First-principles data

[r2SCAN] oxygen vacancy in TiN(001)/m-HfO₂(010)/TiN(001) stack with 3.7 extra O atoms per nm², in monoclinic HfO₂, 4.7 Å from the outermost electrode layer at interface 2, site with 3 Hf nearest neighbours, areal density 9.4×10¹³ cm⁻² (remark: one site in one model; only metastable here; includes a wider rearrangement of the stack; not checked against measurements): formation energy at the electrode's Fermi level (against O2 molecules) = 6.32 eV, scavenging energy to move this site's O into the electrode (negative if favourable) (on an inner site of the electrode's N, which is pushed towards the interface or into it) = 7.25 eV, scavenging energy to move this site's O into the electrode (negative if favourable) (in a vacancy of N that the electrode already has) = 1.98 eV, energy to move this site's O to the nearer interface (negative if favourable) = 3.97 eV